{"formula": "La5CSe4", "sg": "I4", "xc": "AM05", "remark": "doubtful: it includes the strain energy of another functional's geometry", "formation energy per atom [eV per atom]": -1.58}
{"formula": "PbZnGe4N2", "sg": "P-6m2", "xc": "r2SCAN meta-GGA", "remark": "doubtful: it includes the strain energy of another functional's geometry", "formation energy per atom [eV per atom]": 0.42}
{"formula": "Cd7Se6Te", "sg": "R3m", "xc": "MACE-MPA-0 (machine-learned potential)", "formation energy per atom [eV per atom]": -0.61}
{"formula": "CuAl2PSe2", "sg": "I-4m2", "xc": "DFT-LDA", "formation energy per atom [eV per atom]": -0.63}